Compound; Symmetry; Case; Functional; Remark; Result
CCCCC* on Si-terminated Mo3Si(110); -; -; rev-vdW-DF2; this method missed its lab check; formation energy with CH4(g) and H2(g) as reference states 8.33 eV
splitting of chemisorbed SiCl2 into adsorbed SiCl and a chlorine adatom on Si-terminated NiSi2(111); -; -; harmonic transition-state theory on RPBE//rev-vdW-DF2; -; "base-10 logarithm of the forward reaction rate constant in s⁻¹ at 200 °C 10.3; base-10 logarithm of the forward reaction rate constant in s⁻¹ at 300 °C 10.7; base-10 logarithm of the forward reaction rate constant in s⁻¹ at 400 °C 11.0; log10(k_rev/s⁻¹) at 300 °C, per site at unit coverages 8.6; common logarithm of the reaction probability per molecule striking the surface from the gas at 300 °C 0.0"
Rh; Fm-3m; Rh-site Be at the (111) ISF; r2SCAN; not checked against measurements; ΔE_seg (site adjacent to the fault plane, nearest position, negative = segregation favored) -0.183 eV
free-standing Al2O3(100) (θ parent phase, C2/m, thickness of 6 cation layers); -; indexed on a 11.8 × 2.9 × 5.6 Å cell, 2×1 cell, with 2 × (O replaced by NH) on each face per 33 Å² cell; one-shot HSE06 on r2SCAN+rVV10 orbitals and geometries; not checked against measurements; "surface energy per unit area (mean of both faces, relative to the crystal and free NH3 and H2O at 0 K) 1.70 J m⁻²; energy relative to the bulk α (corundum, R-3c) phase and free NH3 and H2O at 0 K 332.4 meV per cation; energy of the crystal that it was cut from relative to the bulk α (corundum, R-3c) phase 45.1 meV per cation; reaction energy relative to the bare film per O replaced by NH, with NH3 consumed and H2O released (negative if favorable) 1.036 eV"